Simulation summary

Sc₅Co₄Sb (P4/mmm, No. 123); vdW-DF-cx; total magnetic moment per atom 0.04 μB/atom
baddeleyite (ZrO₂), sheared by +4.5% between the [010] and [100] axes; DFT (r2SCAN); conduction-band effective mass 1.77 m_e